Computed values

## amorphous InGaZnO4 with 6.9 OH per nm², band of the O-H stretch of OH bonded to two Zn (one mode per cell) at the reacting site before the step O-H* + Si(OEt)4 → O-Si(OEt)3* + EtOH, 1.2 nm² cell
PBEsol results
remark: not checked against measurements; one small patch, and a learned potential made the glass
infrared intensity I_⊥ (per cell, field perpendicular to the surface plane): 14 km/mol

## Si(001)-2×1 surface without adsorbates, band of the bend of SiH bonded to three Si (2 modes per cell) at the reacting site after the step SiH3CH3(g) → SiH2CH3* + H* (at the two atoms of one dimer (bare Si and bare Si)), simulation cell of 2.4 nm²
r2SCAN+rVV10 results
remark: not checked against measurements; the product may have lower forms
infrared intensity I_⊥ (per cell, field perpendicular to the surface plane): 0.3 km/mol

## (101) surface of α-cristobalite SiO2 with 4.9 Q³ silanols/nm², band of the C-H stretch of CH bonded to two C and Ru (5 modes per cell) at the reacting site before the step O-Ru(C5H5)* + H2O + H2O → O-Ru(OH)* + CpH + H2O (earlier: RuCp2 binds at O-H and loses Cp as CpH), simulation cell of 1.6 nm²
rev-vdW-DF2 results
remark: not checked against measurements
infrared intensity I_⊥ (per cell, field perpendicular to the surface plane): 3.0 km/mol

## (-111) facet of monoclinic HfO2 hydroxylated to 2.3 terminal and 2.3 bridging OH sites per nm², band of the O-H stretch of OH bonded to Hf (one mode per cell) at the reacting site before the step O-H* + TaCl5 → O-TaCl4* + HCl, simulation cell of 1.3 nm²
PBEsol results
remark: not checked against measurements
infrared intensity I_⊥ (per cell, field perpendicular to the surface plane): 11 km/mol

## β-Si3N4(0001) with 6.0 NH2/nm² and 6.0 NH/nm², band of the scissor of CH2 bonded to C and N (mixed with the antisymmetric deformation of CH3 bonded to C; the lower in wavenumber of 2 such; one mode per cell) at the reacting site before the step N-Hf(NH2)(NEtMe)2* + NH3 → N-Hf(NH2)2(NEtMe)* + HNEtMe (earlier: Hf(NEtMe)4 binds at N-H and loses NEtMe as HNEtMe, then NH3 replaces the grafted group's NEtMe with NH2, releasing HNEtMe), simulation cell of 1.5 nm²
rev-vdW-DF2 results
remark: not checked against measurements
infrared intensity I_⊥ (per cell, field perpendicular to the surface plane): 0.1 km/mol

## OH-terminated α-Al2O3(0001) with 15.3 bridging OH nm⁻², band of the scissor of CH2 bonded to two C (mixed with the antisymmetric deformation of CH3 bonded to C; one mode per cell) at the reacting site after the step O-H* + Si(nPr)Cl3 → O-Si(nPr)Cl2* + HCl, simulation cell of 1.4 nm²
PBEsol results
remark: not checked against measurements; the product may have lower forms
infrared intensity I_⊥ (per cell, field perpendicular to the surface plane): 0.1 km/mol

## Ru(0001), with a quarter layer of O in hcp hollows (2×2), band of the Ti-Cl stretch of Cl bonded to Ti (one mode per cell) at the reacting site after the step TiCl4 → TiCl3* + Cl*, simulation cell of 1.0 nm²
rev-vdW-DF2 results
remark: not checked against measurements; the product may have lower forms
infrared intensity I_⊥ (per cell, field perpendicular to the surface plane): 36 km/mol

## clean Ir(111) surface, band of the Ir-C stretch of CH2 bonded to C and Ir (mixed with the skeletal bend at CH2 bonded to two C; one mode per cell) at the reacting site after the step Ru(EtCp)2 → C14H17Ru* + H* (Ru(EtCp)2 dissociates at a C-H bond of an ethyl's CH3), simulation cell of 1.0 nm²
rev-vdW-DF2 results
remark: not checked against measurements; the product may have lower forms
infrared intensity I_⊥ (per cell, field perpendicular to the surface plane): 0.0 km/mol

## bare Mo(110), band of the skeletal bend at N bonded to two C and two Mo (the higher in wavenumber of 2 such; one mode per cell) at the reacting site after the step NMe2* → MeN=CH2* + H* (earlier: NMe2 is adsorbed alone), 1.1 nm² cell
PBEsol results
remark: not checked against measurements; the product may have lower forms
infrared intensity I_⊥ (per cell, field perpendicular to the surface plane): 0.0 km/mol

## clean Cu(100) surface, band of the symmetric Si-C stretch of CH3 bonded to Si (one mode per cell) at the reacting site after the step SiMe3(NMe2) → SiMe3* + NMe2*, simulation cell of 1.0 nm²
r2SCAN+rVV10 results
remark: not checked against measurements; the product may have lower forms
infrared intensity I_⊥ (per cell, field perpendicular to the surface plane): 6.3 km/mol

## bare monoclinic WO3(001), band of the Mo-Cl stretch of Cl bonded to Mo (mixed with the W-O stretch of O bonded to Mo and W; one mode per cell) at the reacting site after the step MoO2Cl2 → MoO2Cl* + Cl*, 1.1 nm² cell
rev-vdW-DF2 results
remark: not checked against measurements; the product may have lower forms
infrared intensity I_⊥ (per cell, field perpendicular to the surface plane): 6.2 km/mol

## hydroxylated hexagonal La2O3(0001) surface with 10.0 OH/nm², band of the antisymmetric C-H stretch of CH3 bonded to Si (6 modes per cell) at the reacting site after the step O-H* + SiMe3(NMe2) → O-SiMe3* + HNMe2, simulation cell of 1.2 nm²
r2SCAN+rVV10 results
remark: not checked against measurements; one of several forms of this termination; the product may have lower forms
infrared intensity I_⊥ (per cell, field perpendicular to the surface plane): 33 km/mol

## GaAs(110) passivated with one OH group on every outermost Ga and one H atom on every outermost As, band of the antisymmetric Mo-O stretch of O bonded to Mo (one mode per cell) at the reacting site after the step O-H* + MoO2Cl2 → O-MoO2Cl* + HCl, simulation cell of 1.4 nm²
r2SCAN+rVV10 results
remark: not checked against measurements; the product may have lower forms
infrared intensity I_⊥ (per cell, field perpendicular to the surface plane): 1.2 km/mol

## AlN(10-10) passivated with one OH group on every outermost Al and one H atom on every outermost N, band of the O-H stretch of weakly hydrogen-bonded OH bonded to Al (4 modes per cell) at the reacting site before the step O-H* + HfCl4 → O-HfCl3* + HCl, simulation cell of 0.9 nm²
HSE06-D3(BJ) results
remark: not checked against measurements; this method's intensities are noisy here, and weak ones by twofold or more
infrared intensity I_⊥ (per cell, field perpendicular to the surface plane): 66 km/mol

## bare Rh(111), band of the C-H stretch of CH bonded to two C and Co (5 modes per cell) at the reacting site after the step CoCp(CO)2 → Co(C5H5)(CO)* + CO*, 1.0 nm² cell
r2SCAN+rVV10 results
remark: not checked against measurements; the product may have lower forms
infrared intensity I_⊥ (per cell, field perpendicular to the surface plane): 0.4 km/mol

## bare MgO(100), band of the rock of CH3 bonded to Si (mixed with the antisymmetric Si-C stretch of CH3 bonded to Si; the 3rd highest in wavenumber of 3 such; one mode per cell) at the reacting site after the step SiMe3(NMe2) → SiMe3* + NMe2*, 1.4 nm² cell
r2SCAN+rVV10 results
remark: not checked against measurements; the product may have lower forms
infrared intensity I_⊥ (per cell, field perpendicular to the surface plane): 0.0 km/mol

## Ge(100)-(2×1)-H phase with all dimers doubly occupied as H–Ge–Ge–H, band of the symmetric C-H stretch of CH3 bonded to C (one mode per cell) at the reacting site after the step Ge-H* + Hf(NEtMe)4 → Ge-NEtMe* + HfH(NEtMe)3, simulation cell of 1.3 nm²
PBEsol results
remark: not checked against measurements; the product may have lower forms; rough, from few k-points
IR intensity per cell summed over both in-plane directions: 8.5 km/mol

## clean W(110) surface, band of the antisymmetric W-C stretch of C bonded to O, Ru and three W (one mode per cell) at the reacting site after the step Ru(dmbd)(CO)3 → Ru(dmbd)(CO)2* + CO* (dmbd = 2,3-dimethylbutadiene), simulation cell of 1.1 nm²
rev-vdW-DF2 results
remark: not checked against measurements; the product may have lower forms
infrared intensity I_⊥ (per cell, field perpendicular to the surface plane): 0.3 km/mol

## hydroxylated monoclinic ZrO2(001) slab carrying 7.5 bridging OH groups per square nanometer, band of the skeletal bend at Mo bonded to Cl and five O (mixed with the antisymmetric Zr-O stretch of O bonded to Mo and two Zr; one mode per cell) at the reacting site after the step O-H* + MoO2Cl2 → O-MoO2Cl* + HCl, simulation cell of 1.1 nm²
PBEsol results
remark: not checked against measurements; the product may have lower forms; less sure, as it couples to atoms that were held; rough, from few k-points
IR intensity per cell summed over both in-plane directions: 800 km/mol